First-principles data

ωB97M-V/SMD//B3LYP-D4 gives the aqueous cleavage of the Si-O bond of Si(CH2Cl)(OH)2-OSiH3 (a cluster model of a low-k film or a silane's monolayer) by acid hydrolysis with H3O⁺ (3 further explicit waters, etchant at 1 mol/L, associative path) (remark: this method missed its lab check; probably too high, as the hydronium must stay beside the bond) an electronic energy of the pre-reaction complex with respect to the separated reactants of -39.6 kJ/mol, a TS1 electronic energy relative to infinitely separated reactants (Si-O bond forming, H transferring) of 20.3 kJ/mol, an electronic energy change on forming the intermediate adduct from the isolated reactants of 16.9 kJ/mol, an E_elec(TS2, Si–O breaking and H transfer) − E_elec(separated reactants) of 26.7 kJ/mol and an electronic energy ΔE of the product complex referenced to the free reactants of -15.4 kJ/mol.
r2SCAN on r2SCAN+rVV10 geometries gives a surface Cu atom (bonded to 9 Cu, and to Sb of the adsorbate; level with the adsorbate-free surface's top heavy atom; one of 3 alike) beside intact adsorbed SbMe3 on clean Cu(111) surface (adsorbed at an areal density of 1.14/nm²) a ground-state q_Bader(Cu) of -0.04 e and a net Bader charge of the core-ionized copper atom, core-hole charge included of 0.46 e.
r2SCAN+rVV10 gives antipolar orthorhombic Hf0.5Zr0.5O2 (space group Pbca) in which aluminum and gallium substitute for 6.25% and 6.25% of the cations, respectively, and 3.12% of the oxygen sites are left empty to compensate (fully relaxed Hf14Zr14Al2Ga2O62 supercell, one special quasi-random structure) an average effective coordination number of Al of 5.3, an average first-shell bond length of Al of 1.928 Å, an average effective coordination number of Hf of 6.7, an average first-shell bond length of Hf of 2.123 Å, an average effective coordination number of Zr of 6.6 and an average first-shell bond length of Zr of 2.142 Å.
DFT-r2SCAN gives the complex formed by an O-on-C substitution and a B-on-Si substitution (O_C–B_Si) in 4H-SiC (P63mc) (energetically preferred configuration in each charge state) (remark: not checked against measurements) a lowest eigenvalue of the elastic dipole tensor in charge state +1, with the Fermi level at the VBM (positive for lattice expansion) of -18.0 eV, a middle eigenvalue of the elastic dipole tensor, charge state +1, E_F at the valence band maximum (positive for lattice expansion) of -12.5 eV and an elastic dipole tensor, max. principal value (q = +1, E_F at VBM, > 0 for expansion) of 3.2 eV.
DFT-PBEsol gives a single Ir adatom at an Mg-substituted A-type step of Ir(111), with every second edge atom replaced by Mg (remark: the adatom is metastable, as it's lower once it enters or rearranges the surface; the added element's arrangement is assumed) a total-energy difference, adatom at the base of the step minus adatom on the terrace of -1.455 eV.
ωB97M-V//PBE0-D3(BJ) predicts that the gas-phase reaction SiMe3(OiPr) → SiHMe3 + Me2CO (remark: not checked against measurements) has a one-step enthalpy of the transition state relative to the reactants at 298 K of 290.0 kJ/mol, a one-step free-energy barrier, ΔG‡, at T = 298 K and p = 1 bar of 293 kJ/mol, a one-step free-energy barrier, ΔG‡, at T = 500 K and p = 1 bar of 294 kJ/mol and a one-step free-energy barrier, ΔG‡, at T = 700 K and p = 1 bar of 296 kJ/mol.
r2SCAN + T-matrix predicts that a Nb-on-Sn substitution (Nb_Sn) in rutile SnO2 (q = +1) (remark: not checked against measurements; the defect's scattering is probably a little low; a weak resonance can come from the cell's size; the change in the bonds probably reaches beyond the atoms calculated) has a phonon frequency at the scattering resonance of 2.6 THz.
r2SCAN+rVV10 predicts that W(NtBu)2(NMe2)2 adsorbed on TiN(111), with a full layer of NH in the places of the next N (molecularly adsorbed at 0.68 per nm²) (remark: not checked against measurements; an idealized termination) has an energy of adsorption, negative when adsorption is favorable of -0.98 eV.
ωB97M(2)//PBE0-D3(BJ) predicts that the gas-phase reaction Y(EtCp)3 + NH3 → Y(EtCp)2(NH2) + EtCpH (remark: not checked against measurements; the saddle lies below the separated products; the barrier from the reactants' complex may be much higher) has a single-step enthalpy barrier at 298 K from separated reactants of 64.8 kJ/mol.
transition-state theory on HSE06-D3(BJ)//r2SCAN+rVV10 gives the reaction O-H* + MoCl5 → O-MoCl4* + HCl at a full inhibitor layer of butylphosphonic acid (bound by BuPO3H2 + OH* → PC4H10O3* + H2O; 5.4 per nm²) on amorphous Al2O3 film surface with an areal OH density of 7.2/nm² (1.11 nm² periodic slab, gas held at 10 Pa) (remark: not checked against measurements; from a constrained structure, not a true saddle; one patch of a glass that a learned potential made; the reference layer relaxed to a lower form; the slab has a lower form; with estimated vibrations) a log10 of the surface reaction rate constant relative to the adsorbed state, k in s⁻¹, T = 400 °C of -61.1.
LAK + Boltzmann transport with a constant mean free path predicts that Chevrel phase Mo6LuS8 (r2SCAN lattice parameters and atomic positions) (remark: the same calculation in r2SCAN missed its lab check; so anisotropic that a polycrystal's value can lie far from the mean) has a low-field Hall coefficient R_0 for H ∥ a at T = 295 K of 12.0 ×10⁻¹⁰ m³/C, a low-field ordinary R_H (295 K, H ∥ c) of 24.6 ×10⁻¹⁰ m³/C and an ordinary ⟨R_H⟩ (295 K, B → 0, orientation average) of 16.2 ×10⁻¹⁰ m³/C.
PBE0-D3(BJ)//ωB97X-D3(BJ) gives the exit-channel complex of the gas-phase WO2Cl2 + H → WO2Cl + HCl abstraction (multiplicity: doublet) (remark: not checked against measurements; strong spin-orbit coupling is left out) an enthalpy at 298 K with respect to the infinitely separated reactants of -12.5 kJ/mol.